Simulation summary

La2Pt4AsP3 (P-4m2)
functional: HSE06
calculated band gap: 0.00 eV

Cs2ThS3 (C2/m)
functional: r2SCAN+rVV10
m*_DOS (electrons): 2.1 mₑ
effective conduction band density of states (300 K): 7.9e+19 cm⁻³
energy offset of the second conduction band from the first: 0.18 eV
effective mass of a hole (m*_h): 1.6 mₑ
hole DOS effective mass: 1.7 mₑ
N_v at 300 K: 5.8e+19 cm⁻³